gamma-Li3PS4 by r2SCAN → highest polar LO phonon frequency 590 1/cm
FeNbF6 (space group P-1) by r2SCAN+U and HSE06 → highest polar LO phonon frequency 670 1/cm